SbOBr (space group Pnma); HSE06@PBE; computed minimum direct band gap 3.339 eV
monoclinic Ta3NbC4 (space group No. 12); LAK; electronic density of states near the Fermi level (within about 0.2 eV) 0.317 states/eV per atom
CuAl5S8 thiospinel; DFT (r2SCAN); volume per atom 17.6 A^3/atom
trigonal PdTe2 (space group No. 164), +3.6% biaxial strain in the (0001) plane; DFT (PBE); frequency of the lowest Γ-point optical mode (negative values denote imaginary frequencies) 61.76 cm^-1